Simulation summary

Be5Fe2Al4 (C2/m)
functional: WC
computed band gap: 0.00 eV